Simulation summary

TM predicts that ordered Ga0.6Al0.4P0.2As0.8 [Cm, monoclinic] (remark: doubtful: it includes the strain energy of another functional's geometry) has a formation energy of -0.35 eV per atom.
PBEsol gives Ga6AlCN6 [C2] (middle pair) (remark: doubtful) an interaction energy of the pair (negative for attraction) of -0.026 eV.